| Formula | Space group | System | Theory | Remark | Initial-state Y 3d ΔBE referenced to the defect-free host (1 atom, distance to defect center 2.9 Å, algebraic minimum over 2 nonequivalent sites at that distance) [eV] | Initial-state Y 3d core-level binding energy shift relative to the pristine crystal for an atom 2.9 Å from the defect center (higher value of 2 inequivalent site types at that distance) [eV] | Y 3d initial-state CLS (binding-energy scale, perfect-crystal reference) of one atom at a distance of 3.1 Å from the defect centre [eV] | Y 3d initial-state CLS (binding-energy scale, perfect-crystal reference) of one atom at a distance of 3.6 Å from the defect centre [eV] | Y 3d initial-state CLS (binding-energy scale, perfect-crystal reference) of one atom at a distance of 3.8 Å from the defect centre [eV] | Y 3d initial-state CLS (binding-energy scale, perfect-crystal reference) of one atom at a distance of 4.9 Å from the defect centre [eV] |
|---|---|---|---|---|---|---|---|---|---|---|
| cubic Y2O3 | Ia-3, #206 | complex formed by a Ge atom occupying an Y lattice site and a N atom occupying an O lattice site, charge state 0, at the Y site coordinated by 6 O at 2.25–2.33 Å | r2SCAN | such values missed their lab check, which had only other elements | -0.22 | -0.10 | 0.10 | -0.12 | -0.11 | 0.41 |